[hybrid DFT (HSE06)] BaF4Zn [Cmc21, orthorhombic], (1 1 0) surface plane, terminated by F over Zn, from the bulk band edges: VBM depth below vacuum = 8.82 eV
[DFT (r2SCAN)] Ga2GeN4Zn [I-42m, tetragonal], (1 1 0) surface plane, terminated by ZnGeN2 over N, from the bulk band edges: VBM depth below vacuum = 6.13 eV
[r2SCAN+rVV10] Ag3NbS2Se2 [Cmm2, orthorhombic], (0 1 0) surface plane, terminated by half a plane of Ag over S, from the bulk band edges: VBM depth below vacuum = 4.89 eV
[hybrid DFT (HSE06)] CaYCuSe3 [Cmcm], (001) surface, ending in half a plane of CaCuSe over Se, from the bulk band edges: VBM depth below vacuum = 5.62 eV
[DFT (r2SCAN)] BiInO3 [C2/c], (111) surface, ending in half a plane of O over Bi, from the bulk band edges: VBM depth below vacuum = 6.17 eV
[hybrid DFT (HSE06)] Ca2OP2Sr2 [I4/mmm, tetragonal], (0 0 1) surface plane, terminated by Sr over P, from the bulk band edges: VBM depth below vacuum = 3.27 eV
[hybrid DFT (HSE06)] hieratite (F6K2Si), (1 1 1) surface plane, terminated by K over 3 F, from the bulk band edges: VBM depth below vacuum = 9.48 eV
[hybrid DFT (HSE06)] Mg2O4Si [P-3m1, trigonal], (0001) surface plane, terminated by half a plane of Mg over O, from the bulk band edges: VBM depth below vacuum = 5.27 eV
[hybrid DFT (HSE06)] Bi3NbO7 [P-1, triclinic], (0 1 0) surface plane, terminated by Bi over Bi and O, from the bulk band edges: VBM depth below vacuum = 4.68 eV
[hybrid DFT (HSE06)] MgCdS2 [P-4m2], (001) surface, ending in half a plane of Cd over S and Cd, from the bulk band edges: VBM depth below vacuum = 6.35 eV
[hybrid DFT (HSE06)] Fe2(SeO3)3 [P63/m], (11-22) surface, ending in O (out of SeO) over 2 O (out of 3 O), SeO, 2 Fe (out of Fe2SeO), SeO (out of Fe2SeO), O (out of 3 O), Se (out of SeO) and O, from the bulk band edges: VBM depth below vacuum = 7.60 eV
[DFT (r2SCAN)] Mn3O8Zn3 [C2/m, monoclinic], (1 1 -1) surface plane, terminated by half a plane of Zn over Mn2O4, from the bulk band edges: VBM depth below vacuum = 4.42 eV
[r2SCAN+rVV10] S2Ti [P63/mmc, hexagonal], (0001) surface plane, terminated by S over Ti, from the bulk band edges: VBM depth below vacuum = 6.08 eV
[hybrid DFT (HSE06)] La4O4Se2S [Amm2], (100) surface, ending in half a plane of LaO over Se, from the bulk band edges: VBM depth below vacuum = 5.12 eV
[hybrid DFT (HSE06)] double perovskite NiO6Sr2W [I4/m, tetragonal], (0 0 1) surface plane, terminated by half a plane of Sr2O2 over NiWO4, from the bulk band edges: VBM depth below vacuum = 4.56 eV
[DFT (r2SCAN)] TeSeO4 [Cc], (010) surface, ending in O over TeO2, from the bulk band edges: VBM depth below vacuum = 7.39 eV
[r2SCAN+rVV10] Ca6PSb3 [P21/c, monoclinic], (1 0 -1) surface plane, terminated by Ca over Ca and Ca, from the bulk band edges: VBM depth below vacuum = 3.66 eV
[DFT (r2SCAN)] Ca2SiF8 [C2/m], (110) surface, ending in F over Ca, from the bulk band edges: VBM depth below vacuum = 7.64 eV
[hybrid DFT (HSE06)] anti-Ruddlesden-Popper OP2Sr4 [I4/mmm, tetragonal], (1 0 1) surface plane, terminated by half a plane of SrO over Sr, from the bulk band edges: VBM depth below vacuum = 2.69 eV
[hybrid DFT (HSE06)] βII-FeLi2O4Si, (1 2 0) surface plane, terminated by Li over FeO, half a plane of O and LiO, from the bulk band edges: VBM depth below vacuum = 4.61 eV
[r2SCAN+rVV10] BaBi2OSr3 [I4mm, tetragonal], (1 0 7) surface plane, terminated by Bi over Sr (out of SrO) and Sr, from the bulk band edges: VBM depth below vacuum = 4.02 eV
[DFT (r2SCAN)] Ca4GeN4 [P-1, triclinic], (-1 1 3) surface plane, terminated by CaN over Ca3GeN3, from the bulk band edges: VBM depth below vacuum = 3.42 eV
[r2SCAN+U+rVV10] B2GeNi2O6 [R-3, rhombohedral], (0001) surface plane, terminated by half a plane of Ge over BO3, from the bulk band edges: VBM depth below vacuum = 5.66 eV
[DFT (r2SCAN)] SnTa2O6 [C2/c], (110) surface, ending in half a plane of O over Ta, 2 O, Sn, O, O and O, from the bulk band edges: VBM depth below vacuum = 5.79 eV